Simulation summary

| Compound | Symmetry | Case | Method | Distance between N and its nearest neighbor Al in the 0 charge state [angstrom] | Distance of the N atom from the lattice site, charge 0 [angstrom] |
|---|---|---|---|---|---|
| Al8SbAs7 | #216 | N_As center, an ordered alloy, on the 24g site with 4 Al neighbours at a mean 2.47 Å | DD-RSH-CAM | 2.01 | 0.01 |